Computed values

DFT-r2SCAN predicts that a missing Ga atom adjacent to a Mg-for-Zn substitution in monoclinic ZnGaInO4 (P2/m) (Ga and Zn ordered in rows, charge -3, atom: Mg with 5 O at 1.96 to 2.06 Å, part of the defect) has a ground-state partial charge on magnesium from Bader analysis of 1.67 e.